Calculated properties

When K3Cd4F12 (Im-3, #204) is calculated with r2SCAN, the principal component of the electric field gradient at the potassium site is -1.83 ×10²¹ V/m², the η of the EFG at K is 0.65, the magnitude of CQ(K) is 2.67 MHz, the highest-frequency K NQR line is 1.42 MHz, the principal component of the electric field gradient at the cadmium site is 3.38 ×10²¹ V/m² and the η of the EFG at Cd is 0.00.
We ran r2SCAN on CrCoRuGa (F-43m, #216) and found that its interband ε2 at 3 eV is 26 and its interband ε2 at 5 eV is 9.2.
We ran r2SCAN on Ta3S4 (P63/m, #176) and found that its C11 is 148 GPa, its C12 is 48.5 GPa, its C13 is 90.6 GPa, its C33 is 215 GPa and its C44 is 77.7 GPa.
When Cs2TlPdF6 (Fm-3m) is calculated with HSE06, the calculated band gap is 0.72 eV.
When SrSnO3 (P21/m, #11) is calculated with r2SCAN, the nearest-neighbour bond length d(Sn–O) is 1.93 angstrom and the nearest-neighbour bond length d(Sr–O) is 2.45 angstrom.
We ran r2SCAN on CuZnSi4O10 (P4/ncc, #130) and found that its nearest-neighbour bond length d(Si–O) is 1.61 angstrom, its nearest-neighbour bond length d(Cu–O) is 1.97 angstrom and its nearest-neighbour bond length d(Zn–O) is 2.10 angstrom.
We ran r2SCAN on Sr3Cu3Zn2 (Cmcm, #63) and found that its shortest Cu–Cu distance is 2.46 angstrom, its nearest-neighbour bond length d(Cu–Zn) is 2.54 angstrom and its nearest-neighbour bond length d(Sr–Cu) is 3.13 angstrom.
When BaSi (Pnma, #62) is calculated with r2SCAN, the absorption cross section per particle volume (C_abs/V) for a small sphere immersed in water, 400 to 700 nm is 12 μm²/μm³ and the absorption cross section per particle volume (C_abs/V) for a small sphere immersed in water, 700 to 1350 nm is 4.8 μm²/μm³.
When Ba4AuZn2 (Cmcm) is calculated with r2SCAN, the product of resistivity and electron mean free path along the least favourable axis is 70.1 ×10⁻¹⁶ Ω m² and the degree of spin polarization of the current is 9 %.
When Eu3AuO6 (P-1, #2) is calculated with r2SCAN, the heat of formation is -2.47 eV atom⁻¹.
We ran r2SCAN+rVV10 on Cs4La3ErS8 (R-3m, #166) and found that its E_above_hull is 13 meV atom⁻¹ and its mass per unit volume is 4.56 g/cm3.
We ran r2SCAN on the Mössbauer signal from 155Gd nuclei in KGdO2 (R-3m, #166) and found that its Gd Mössbauer isomer shift with respect to a source in SmPd3 is 0.50 mm/s, its Gd Mössbauer quadrupole coupling constant e²qQ is 7.79 mm/s, its principal component of the electric field gradient at the gadolinium site is 17.7 ×10²¹ V/m² and its η of the EFG at Gd is 0.00.
We ran r2SCAN+rVV10 on C24H18Cu2I2N4O3 (C2) and found that its heat of formation is -0.11 eV atom⁻¹.
When C15 SrPd2 is calculated with r2SCAN, the plasma frequency is 2.76 eV, the rms band velocity at the Fermi level is 4.39 ×10⁵ m/s and the product of electrical resistivity ρ and carrier mean free path λ is 31.8 ×10⁻¹⁶ Ω m².
We ran r2SCAN on Na2PmSmS4 (P2/m, #10) and found that its VB1–VB2 splitting is 0.00 eV.
When Ag2Mo2O5(SeO3)2 (C2/c, #15) is calculated with r2SCAN, the C11 is 92.4 GPa, the C12 is 36.3 GPa, the C13 is 50.3 GPa, the C22 is 63.0 GPa, the C23 is 41.5 GPa and the C33 is 109 GPa.